compound; space group; system; method; result; experimental value
O₄TiV; -; (010) film, ~8 Å thick ({100} of the parent tetragonal lattice), outermost O replaced by Se; DFT (PBEsol); work function 4.82 eV; -
AuNa₂Rb₃Sb₂; R-3m; -; DFT (PBEsol); bulk modulus 19 GPa; -
Ga₂In₄SSe₅; P3m1; neutral indium monovacancy (V_{In}) (site 3 of 4), 36 atoms per supercell, pure elements as reference; PET-OMAD-S+D3(BJ) (machine-learned potential); defect formation energy 2.23 eV; -
MgIn2Po4; I-4; Cd substituting for Mg, 1 in 5; DFT (PBEsol); substitution energy 0.64 eV; -
Ge₃WZr₄; I4/mcm; -; DFT (r2SCAN); bulk modulus 153 GPa; -
CoRuScZr; F-43m; nickel replacing cobalt (Ni_{Co}), sublattice concentration 1/8; r2SCAN+rVV10; "density of states within about 0.4 eV of the Fermi level 0.394 states/eV per atom; spin polarisation near the Fermi level 19.56 %; net spin moment of the cell 4.124 μB; largest spin moment on one atom 1.278 μB"; -
lithium lutetium fluoride (LiLuF₄); I4₁/a; -; hybrid DFT (HSE06); calculated smallest direct gap 10.02 eV; band gap = 11.0 eV (scheelite)
As₂BiSb; Pm; neutral antisite antimony on the bismuth sublattice (Sb_{Bi}), 32-atom host supercell; DFT (PBEsol); density of states within about 0.4 eV of the Fermi level 0.180 states/eV per atom; -